Computed values

OH⁻-mediated Si–Ge bond breaking with N(CH3)4⁺ participation in the SiGe model compound SiH(GeH3)(OH)-GeH3 in water, 3 additional explicit water molecules, 1 M preassociated etchant, associative pathway by r2SCAN-D4/SMD//B3LYP-D4 (remark: this method missed its lab check) => ΔGRC relative to isolated reactants (T = 25 °C) -22.2 kJ mol⁻¹, ΔG of TS1 for Si-O bond formation at 25 °C with respect to the separate reactants 35.1 kJ mol⁻¹, relative Gibbs energy of intermediate 1 (adduct, 25 °C, separated reactants = 0) 0.5 kJ mol⁻¹, G_rel of intermediate 2 after bond scission and attachment of a new group to the center (25 °C, reference: separated reactants) -30.7 kJ mol⁻¹, relative Gibbs energy of the third transition state (hydrogen transfer, 25 °C, separated reactants = 0) -30.1 kJ mol⁻¹, ΔGPC relative to isolated reactants (T = 25 °C) -87.9 kJ mol⁻¹
amorphous SiBCN (hydrogen content 8 at.%, cell composition Si28B24N54C8H10), reaction B-C + CH3OH → B-OCH3 + H-C of one molecule with one B-C bond, one site chosen for a low TS energy: bond length 1.65 Å, B under attack bound to 2 N and 1 C, departing C bound to 3 B and 1 Si at 103°, 113° and 117° from the bond by rev-vdW-DF2 on r2SCAN+rVV10 geometries (remark: the same calculation in r2SCAN+rVV10 missed its lab check on reaction energies; the glass is a bond-switching model; this glass's gap and easiest reactions may be those of defects) => overall reaction energy from the free gas molecule and guest-free glass to the product (negative if downhill) -0.97 eV
α-cristobalite SiO2(101) slab with 4.9 single Si–OH groups per square nanometer of surface, reaction Zr-O-H* + InMe3 → Zr-O-InMe2* + CH4 (next cycle's ligand exchange; following O-H* + ZrCl4 → O-ZrCl3* + HCl and then O-ZrCl3* + H2O → O-ZrCl2(OH)* + HCl and then O-ZrCl2(OH)* + H2O → O-ZrCl(OH)2* + HCl and then O-ZrCl(OH)2* + H2O → O-Zr(OH)3* + HCl; the grafted Zr is bonded to one O and one OH of the surface), simulation cell of area 1.63 nm² by r2SCAN+rVV10 => theoretical pre-reaction bandgap of the thin slab with surface states included 6.41 eV, theoretical HOMO–LUMO gap of the thin slab at the TS (including surface states) 4.48 eV
gas-phase protolysis Ta((CH3)3CN)(N(CH3)2)3 + (CH3)2NNH2 → Ta(CH3N(CH3)NH)((CH3)3CN)(N(CH3)2)2 + HN(CH3)2 by ωB97X-D3(BJ) => entropy change of the reaction at 298 K and 1 bar -19.6 J/(mol K), change in zero-point energy on reaction 2.2 kJ mol⁻¹